Calculated properties

Tl5V3O12 (thallium vanadium oxide) (space group No. 15) was studied in r²SCAN+U, where its ΔE_f equals -1.7 eV/atom.